First-principles data

Formula, Space group, System, Theory, Result
Ni3PtGe4 (001), P21/m, no spin, r2SCAN, surface energy 1.39 J/m²
Gd8Lu7GaO24, P-1, -, r2SCAN, bulk modulus B0 162 GPa
Y3SbO6, R3, -, HSEsol, computed bandgap 3.57 eV
CeNi2Ga, Pmma, -, r2SCAN+rVV10, largest site-resolved magnetic moment 0.56 μB; saturation magnetisation μ_0M_s 0.11 T; abs(P(EF)) 28 %; energetic preference for ferromagnetism over the lowest-lying alternative ordering 6 meV per magnetic atom
BaGa2GeSe6, P1, -, "the study of doping limits (r2SCAN+rVV10, against HSE06's band edges)", "upper limit of the Fermi level under n-type doping, measured down from the CBM 1.11 eV; EF − EV at the p-type doping limit 0.79 eV"
La2SnTe, C2/c, (001) surface, r2SCAN+rVV10, surface energy 0.68 J/m²
ZnGeAsP, Cc, -, HSE06, computed min. direct gap 1.68 eV; computed band gap with SOC 1.56 eV
Sc5Re2C7, Cmmm, -, r2SCAN, theoretical density 6.63 g/cm3; E_hull (compound itself excluded from the hull) -82 meV/atom; E_coh per atom 6.93 eV/atom; DOS at the Fermi level 0.18 per eV per atom